| crystal | case | theory | remark | result |
|---|---|---|---|---|
| aqueous oxidation of the Si-H bond of Si-H at a corner of a ten-atom cage cut from silicon and capped with H, as on a (111) face (a cluster model of silicon) by peracetic acid with HF | 1 mol dm⁻³ preassociated etchant, 3 further water molecules treated explicitly, oxidation in one elementary step | ωB97M-V/SMD//B3LYP-D4 | this method missed its lab check; the change with temperature is unreliable | ΔG‡(80 °C, largest rise from reactants or any earlier minimum) 144.9 kJ mol⁻¹; log10(k_Eyring/s⁻¹) per bond at 80 °C with 1 mol/L pre-associated etchant -8.6 |
| the aqueous cleavage of the Ge-O bond of Ge(GeH3)3-OGeH3 (a cluster model of germanium's native oxide) by HF with H3O⁺ | 3 further explicit waters, etchant at 1 mol/L, its parts already together, associative path | ωB97M-V/SMD//B3LYP-D4 | this method missed its lab check; the change with temperature is unreliable | ΔG‡(80 °C, largest rise from reactants or any earlier minimum) 19.2 kJ mol⁻¹; log10(k_Eyring/s⁻¹) per bond at 80 °C with 1 mol/L pre-associated etchant 10.0 |
| H₃PO₄-induced splitting of Si(OSiH₃)F₂-OSiH₃ (SiO₂ model cluster) at its Si–O bond under aqueous conditions | explicit solvation by 4 further H2O, 1 mol dm⁻³ etchant, by an associative mechanism | ωB97M-V/SMD//B3LYP-D4 | this method missed its lab check; the change with temperature is unreliable | ΔG‡(80 °C, largest rise from reactants or any earlier minimum) 67.2 kJ mol⁻¹; log10 of the pseudo-first-order Eyring rate constant per bond in s⁻¹ at 80 °C and 1 mol/L etchant 2.9; ΔG‡(160 °C, largest rise from reactants or any earlier minimum) 83.9 kJ mol⁻¹; log10 of the pseudo-first-order Eyring rate constant per bond in s⁻¹ at 160 °C and 1 mol/L etchant 2.8 |
| the aqueous cleavage of the Zn-Te bond of Zn(OH)(H2O)2-TeH (a cluster model of ZnTe) by H3PO4 | 3 further explicit waters, etchant at 1 mol/L, a path on which the metal first binds the new group | ωB97M-V/SMD//B3LYP-D4 | this method missed its lab check; the change with temperature is unreliable; the metal has fewer neighbors than in many solids, so may react far more easily than its film; the metal may hold too few waters; ωB97M-V's barriers on metals are below measured ones | ΔG‡(80 °C, largest rise from reactants or any earlier minimum) 45.4 kJ mol⁻¹; log10 of the pseudo-first-order Eyring rate constant per bond in s⁻¹ at 80 °C and 1 mol/L etchant 6.2; ΔG‡(160 °C, largest rise from reactants or any earlier minimum) 46.2 kJ mol⁻¹; log10 of the pseudo-first-order Eyring rate constant per bond in s⁻¹ at 160 °C and 1 mol/L etchant 7.4 |
| the aqueous cleavage of the Si-H bond of Si-H at a corner of a ten-atom cage cut from silicon and capped with H, as on a (111) face (a cluster model of silicon) by water (helped by H3PO4) | 3 further explicit waters, etchant at 1 mol/L, associative path | ωB97M-V/SMD//B3LYP-D4 | this method missed its lab check; the change with temperature is unreliable | ΔG‡(80 °C, largest rise from reactants or any earlier minimum) 173.7 kJ mol⁻¹; log10 of the pseudo-first-order Eyring rate constant per bond in s⁻¹ at 80 °C and 1 mol/L etchant -12.8; ΔG‡(160 °C, largest rise from reactants or any earlier minimum) 191.2 kJ mol⁻¹; log10 of the pseudo-first-order Eyring rate constant per bond in s⁻¹ at 160 °C and 1 mol/L etchant -10.1 |
| HF-induced splitting of Zr(OH)F₂-OZr(OH)₃ (ZrO₂ model cluster) at its Zr–O bond under aqueous conditions | microsolvated by 3 extra waters, 1 mol/L etchant, metal binds the entering ligand first | ωB97M-V/SMD//B3LYP-D4 | this method missed its lab check; the change with temperature is unreliable; the metal has fewer neighbors than in many solids, so may react far more easily than its film; the metal may hold too few waters; ωB97M-V's barriers on metals are below measured ones; forms with a further bridge, which can be much lower, were left out | ΔG‡(80 °C, largest rise from reactants or any earlier minimum) 53.6 kJ mol⁻¹; log10 of the pseudo-first-order Eyring rate constant per bond in s⁻¹ at 80 °C and 1 mol/L etchant 4.9 |
| Si–Si bond oxidation by H₂O₂ in the presence of HCl in water (SiH(SiH₃)(OH)-SiH₃ cluster model of Si) | stepwise oxidation mechanism, with 3 additional explicit waters, etchant as a preformed complex at 1 M | ωB97M-V/SMD//B3LYP-D4 | this method missed its lab check; the change with temperature is unreliable | ΔG‡(80 °C, largest rise from reactants or any earlier minimum) 108.8 kJ mol⁻¹; log10(k_Eyring/s⁻¹) per bond at 80 °C with 1 mol/L pre-associated etchant -3.2 |
| aqueous Si-N bond-breaking etch reaction between two HF molecules and the Si(NH₂)₂(OH)-NH₂ cluster model of SiN_x | 3 additional explicit water molecules, 1 M preassociated etchant, associative pathway | ωB97M-V/SMD//B3LYP-D4 | this method missed its lab check; the change with temperature is unreliable; ωB97M-V's Si-N barriers are far below those from measured etch rates | ΔG‡(80 °C, largest rise from reactants or any earlier minimum) 47.7 kJ mol⁻¹; log10(k_Eyring/s⁻¹) per bond at 80 °C with 1 mol/L pre-associated etchant 5.8 |
| Si–N bond-breaking step in the wet etching of SiCN (modeled by the Si(CH₃)(NH₂)₂-NHSiH₃ cluster) by aqueous HF with HCl | 3 additional explicit water molecules, 1 M preassociated etchant, associative pathway | ωB97M-V/SMD//B3LYP-D4 | this method missed its lab check; the change with temperature is unreliable; probably overstates the barrier, as another protonated group would leave first; ωB97M-V's Si-N barriers are far below those from measured etch rates | ΔG‡(80 °C, largest rise from reactants or any earlier minimum) 60.0 kJ mol⁻¹; log10(k_Eyring/s⁻¹) per bond at 80 °C with 1 mol/L pre-associated etchant 4.0 |
| aqueous cleavage of the Si-O bond of Si(OH)3-OAs(OH)2 (a cluster model of arsenic-doped oxide) by OH⁻ with N(CH3)4⁺ | 3 additional explicit water molecules, 1 M preassociated etchant, associative pathway | ωB97M-V/SMD//B3LYP-D4 | this method missed its lab check; the change with temperature is unreliable | ΔG‡(80 °C, largest rise from reactants or any earlier minimum) 45.2 kJ mol⁻¹; log10(k_Eyring/s⁻¹) per bond at 80 °C with 1 mol/L pre-associated etchant 6.2 |
| aqueous SiF₃-OSi(OH)₃ + HF₂⁻ reaction (Si–O cleavage, SiO₂ cluster model) | no additional explicit H2O molecules, 1 mol/L etchant, associative route | ωB97M-V/SMD//B3LYP-D4 | this method missed its lab check; the change with temperature is unreliable; with so few waters the barrier may be far off | ΔG‡(80 °C, largest rise from reactants or any earlier minimum) 56.3 kJ mol⁻¹; log10 of the pseudo-first-order Eyring rate constant per bond in s⁻¹ at 80 °C and 1 mol/L etchant 4.5 |
| Si–N bond cleavage by F⁻ in the silicon nitride cluster model SiF₃-N(SiH₃)₂ in aqueous solution | explicit solvation by 2 further H2O, 1 mol dm⁻³ etchant, by an associative mechanism | ωB97M-V/SMD//B3LYP-D4 | this method missed its lab check; the change with temperature is unreliable; ωB97M-V's Si-N barriers are far below those from measured etch rates | ΔG‡(80 °C, largest rise from reactants or any earlier minimum) 62.0 kJ mol⁻¹; log10 of the pseudo-first-order Eyring rate constant per bond in s⁻¹ at 80 °C and 1 mol/L etchant 3.7 |
| NH₃-assisted aqueous reaction Si(NH₂)₂(OH)-OSiH₃ + H2O (Si–O cleavage, Si oxynitride cluster model) | explicit solvation by 3 further H2O, 1 mol dm⁻³ etchant, by an associative mechanism | ωB97M-V/SMD//B3LYP-D4 | this method missed its lab check; the change with temperature is unreliable; probably overstates the barrier, as another protonated group would leave first | ΔG‡(80 °C, largest rise from reactants or any earlier minimum) 75.5 kJ mol⁻¹; log10 of the pseudo-first-order Eyring rate constant per bond in s⁻¹ at 80 °C and 1 mol/L etchant 1.7 |
| the aqueous cleavage of the Si-N bond of SiH(OH)2-NHSiH3 (a cluster model of silicon nitride) by HF with H3PO4 | 3 further explicit waters, etchant at 1 mol/L, its parts already together, associative path | ωB97M-V/SMD//B3LYP-D4 | this method missed its lab check; the change with temperature is unreliable; ωB97M-V's Si-N barriers are far below those from measured etch rates | ΔG‡(80 °C, largest rise from reactants or any earlier minimum) 51.0 kJ mol⁻¹; log10(k_Eyring/s⁻¹) per bond at 80 °C with 1 mol/L pre-associated etchant 5.3; ΔG‡(160 °C, largest rise from reactants or any earlier minimum) 68.1 kJ mol⁻¹; log10(k_Eyring/s⁻¹) per bond at 160 °C with 1 mol/L pre-associated etchant 4.7 |
| the aqueous cleavage of the Si-O bond of Si(OSiH3)2(OH)-OH (a cluster model of SiO2) by H2PO4⁻ | 3 further explicit waters, etchant at 1 mol/L, associative path | ωB97M-V/SMD//B3LYP-D4 | this method missed its lab check; the change with temperature is unreliable | ΔG‡(80 °C, largest rise from reactants or any earlier minimum) 58.6 kJ mol⁻¹; log10 of the pseudo-first-order Eyring rate constant per bond in s⁻¹ at 80 °C and 1 mol/L etchant 4.2; ΔG‡(160 °C, largest rise from reactants or any earlier minimum) 75.3 kJ mol⁻¹; log10 of the pseudo-first-order Eyring rate constant per bond in s⁻¹ at 160 °C and 1 mol/L etchant 3.9 |
| the aqueous cleavage of the Si-Si bond of Si(SiH3)2(OH)-SiH3 (a cluster model of silicon) by OH⁻ | 2 further explicit waters, etchant at 1 mol/L, associative path | ωB97M-V/SMD//B3LYP-D4 | this method missed its lab check; the change with temperature is unreliable | ΔG‡(80 °C, largest rise from reactants or any earlier minimum) 56.3 kJ mol⁻¹; log10 of the pseudo-first-order Eyring rate constant per bond in s⁻¹ at 80 °C and 1 mol/L etchant 4.5 |
| the aqueous cleavage of the Si-Ge bond of SiH2(GeH3)-GeH3 (a cluster model of SiGe) by HF2⁻ | 2 further explicit waters, etchant at 1 mol/L, associative path | ωB97M-V/SMD//B3LYP-D4 | this method missed its lab check; the change with temperature is unreliable; ωB97M-V's barriers for Ge and SiGe are far above those from measured etch rates | ΔG‡(80 °C, largest rise from reactants or any earlier minimum) 88.6 kJ mol⁻¹; log10 of the pseudo-first-order Eyring rate constant per bond in s⁻¹ at 80 °C and 1 mol/L etchant -0.2 |
| water attack on the Si-O linkage in the SiF₃-OSi(OH)₃ cluster (a model of SiO₂), assisted by acetic acid, in aqueous solution | explicit solvation by 3 further H2O, 1 mol dm⁻³ etchant, by an associative mechanism | ωB97M-V/SMD//B3LYP-D4 | this method missed its lab check; the change with temperature is unreliable; a lower path may exist | ΔG‡(80 °C, largest rise from reactants or any earlier minimum) 46.1 kJ mol⁻¹; log10 of the pseudo-first-order Eyring rate constant per bond in s⁻¹ at 80 °C and 1 mol/L etchant 6.0 |
| the aqueous cleavage of the Ti-O bond of Ti(OH)3-OTi(OH)3 (a cluster model of TiO2) by HF2⁻ | 1 further explicit water, etchant at 1 mol/L, a path on which the metal first binds the new group | ωB97M-V/SMD//B3LYP-D4 | this method missed its lab check; the change with temperature is unreliable; the metal has fewer neighbors than in many solids, so may react far more easily than its film; the metal may hold too few waters; with so few waters the barrier may be far off; ωB97M-V's barriers on metals are below measured ones; forms with a further bridge, which can be much lower, were left out | ΔG‡(80 °C, largest rise from reactants or any earlier minimum) 45.8 kJ mol⁻¹; log10 of the pseudo-first-order Eyring rate constant per bond in s⁻¹ at 80 °C and 1 mol/L etchant 6.1 |
| water attack on the Si-O bond of SiH₃-OH, assisted by H₃PO₄, in aqueous solution | explicit solvation by 3 further H2O, 1 mol dm⁻³ etchant, by an associative mechanism | ωB97M-V/SMD//B3LYP-D4 | this method missed its lab check; the change with temperature is unreliable | ΔG‡(80 °C, largest rise from reactants or any earlier minimum) 65.9 kJ mol⁻¹; log10 of the pseudo-first-order Eyring rate constant per bond in s⁻¹ at 80 °C and 1 mol/L etchant 3.1; ΔG‡(160 °C, largest rise from reactants or any earlier minimum) 78.5 kJ mol⁻¹; log10 of the pseudo-first-order Eyring rate constant per bond in s⁻¹ at 160 °C and 1 mol/L etchant 3.5 |
| aqueous Si(OH)₂F-OSi(OH)₃ + HF₂⁻ reaction (Si–O cleavage, SiO₂ cluster model) | explicit solvation by 2 further H2O, 1 mol dm⁻³ etchant, by an associative mechanism | ωB97M-V/SMD//B3LYP-D4 | this method missed its lab check; the change with temperature is unreliable | ΔG‡(80 °C, largest rise from reactants or any earlier minimum) 39.0 kJ mol⁻¹; log10 of the pseudo-first-order Eyring rate constant per bond in s⁻¹ at 80 °C and 1 mol/L etchant 7.1 |
| H₂F₃⁻-induced splitting of the Si–N bond of the water-solvated silicon nitride cluster Si(NH₂)₂(OH)-NH₂ | explicit solvation by 3 further H2O, 1 mol dm⁻³ etchant, by an associative mechanism | ωB97M-V/SMD//B3LYP-D4 | this method missed its lab check; the change with temperature is unreliable; ωB97M-V's Si-N barriers are far below those from measured etch rates | ΔG‡(80 °C, largest rise from reactants or any earlier minimum, incl. off-path) 24.8 kJ mol⁻¹; log10 of the pseudo-first-order Eyring rate constant per bond in s⁻¹ at 80 °C and 1 mol/L etchant 9.2 |
| Si-O bond-breaking step in wet etching of SiGe (modeled by the SiH₂(GeH₃)-OH cluster) by liquid water | associative reaction in pure water with 3 more waters included explicitly | ωB97M-V/SMD//B3LYP-D4 | this method missed its lab check; the change with temperature is unreliable | ΔG‡(80 °C, largest rise from reactants or any earlier minimum) 102.7 kJ mol⁻¹; base-10 logarithm of the per-bond Eyring rate (s⁻¹) in neat water at 80 °C -2.3; ΔG‡(160 °C, largest rise from reactants or any earlier minimum) 116.1 kJ mol⁻¹; base-10 logarithm of the per-bond Eyring rate (s⁻¹) in neat water at 160 °C -1.0 |
| Sn-O bond-breaking step in wet etching of SnO₂ (modeled by the Sn(OH)F₂-OSn(OH)₃ cluster) by liquid water | hydrolysis pathway, in pure water, 3 extra water molecules treated explicitly | ωB97M-V/SMD//B3LYP-D4 | this method missed its lab check; the change with temperature is unreliable; the metal has fewer neighbors than in many solids, so may react far more easily than its film; the metal may hold too few waters; ωB97M-V's barriers on metals are below measured ones; forms with a further bridge, which can be much lower, were left out | ΔG‡(80 °C, largest rise from reactants or any earlier minimum) 51.6 kJ mol⁻¹; base-10 logarithm of the per-bond Eyring rate (s⁻¹) in neat water at 80 °C 5.2; ΔG‡(160 °C, largest rise from reactants or any earlier minimum) 52.2 kJ mol⁻¹; base-10 logarithm of the per-bond Eyring rate (s⁻¹) in neat water at 160 °C 6.7 |